Computed values

compound; case; functional; remark; minimum bond distance r_min(Mo–O) [angstrom]; longest Mo–O bond [angstrom]; shortest Mo–Mo bond length [angstrom]; longest Mo–Mo bond [angstrom]; surface–adsorbate Mo–Cl bond length [angstrom]
(110) surface of molybdenum with a 2×1 superstructure of oxygen in threefold hollows at half-monolayer coverage; "surface Mo atom (bonded to 2 O and 10 Mo, and to Cl of the adsorbate; 1.1 Å below the adsorbate-free surface's top heavy atom) beside reacted SiHCl3 (split into Cl2HSi (on O) and Cl (on Mo)), coverage 0.89 per nm²"; r²SCAN+rVV10; other products may be lower; 2.04; 2.24; 2.68; 3.17; 2.55